Calculated properties

Calculations on GaSb:Zn (N_Zn = 10^19.52 cm⁻³, T_growth = 550 °C, anion share = 0.5) with HSE (33% exact exchange) with PBEsol spin-orbit shift yield an acceptor level of 0.0106 eV.
With HSE (25% exact exchange, 33% in cubic BN), we obtain for BP, doped with 10^17.4 cm⁻³ Be, grown at 1100 °C with anion share 1 an acceptor level of 0.0820 eV.
With VASP (PBEsol), we obtain for Cu2O:Li (N_Li = 10^16 cm⁻³, T_growth = 1100 °C, anion share = 1) an acceptor level of 0.145 eV.
With VASP (PBEsol with hybrid band edges), we obtain for cubic GaN doped with magnesium to a concentration of 10^16 cm⁻³ and annealed at 610 °C after growth at 850 °C, anion share 0.9 and a hydrogen pressure of 10^−2 bar (remark: hydrogen from H2 or its compound with the anion, whichever gives it the lower chemical potential) an acceptor level of 0.127 eV.
With HSE (25% exact exchange in Si, 33% in Ge), we obtain for Ga-doped Ge (10^20.3 cm⁻³) grown at 900 °C an acceptor level of 0.00983 eV.
With VASP (PBEsol), we obtain for CuGaSe2, doped with 10^18.8 cm⁻³ K, grown at 650 °C with anion share 1 and copper share 0.75 an acceptor level of 0.0408 eV, a log10 of the solubility per cm³ of 12.15 and a supersaturation of 1.22 eV.
With HSE (33% exact exchange) with charged-cell correction, we obtain for GeO2, doped with 10^16 cm⁻³ Al, grown at 1300 °C with anion share 1 and 10^−0.5 bar of hydrogen, annealed at 900 °C (remark: hydrogen from H2 or its compound with the anion, whichever gives it the lower chemical potential) an acceptor level of 0.692 eV.
Calculations on 350 °C-grown CuInSe2 + 30% CuGaSe2 alloy (anion share 1, Cu share 0.8, Zn dopant at 10^17 atoms/cm³) with VASP (PBEsol) yield an acceptor level of 0.0393 eV and a supersaturation of -0.537 eV.
Calculations on aluminum-doped 4H-SiC with a doping concentration of 10^18.8 cm⁻³, grown at 1350 °C, an anion share of 1 and a hydrogen pressure of 10^−1 bar with HSE06 with charged-cell correction (remark: hydrogen from H2 or its compound with the anion, whichever gives it the lower chemical potential) yield an acceptor level of 0.213 eV.
With HSE06 (33% exact exchange in cubic BN) with charge corrections, we obtain for BP:Si (N_Si = 10^19.9 cm⁻³, T_growth = 1100 °C, anion share = 0) an acceptor level of 0.0895 eV.
Calculations on MoSe2:Nb (N_Nb = 10^19.8 cm⁻³, T_growth = 1100 °C, anion share = 0.65) with HSE06 with charged-cell correction yield an acceptor level of 0.151 eV.
With VASP (PBEsol with hybrid band edges), we obtain for Ag-doped ZnO (10^15 cm⁻³) grown at 1100 °C with an anion share of 1 an acceptor level of 1.80 eV.
Calculations on ZnTe:P (N_P = 10^19.42 cm⁻³, T_growth = 1000 °C, anion share = 0.4) with HSE (33% exact exchange) with PBEsol spin-orbit shift yield an acceptor level of 0.0447 eV.
Calculations on Mg-doped CuScO2 (10^20.7 cm⁻³) grown at 1100 °C with an anion share of 0.5 and a Cu share of 1 with VASP (PBEsol with hybrid band edges) yield an acceptor level of 0.256 eV.
Calculations on ZnO, doped with 10^17.8 cm⁻³ Li, grown at 1050 °C with anion share 0.97 and 10^0 bar of hydrogen, annealed at 1000 °C with HSE (33% exact exchange) with charged-cell correction (remark: hydrogen from H2 or its compound with the anion, whichever gives it the lower chemical potential) yield an acceptor level of 0.499 eV.
With HSE (33% exact exchange), we obtain for Mg-doped (10^15.5 cm⁻³) GaN alloyed with 22% AlN and grown at 880 °C with an anion share of 1 an acceptor level of 0.559 eV.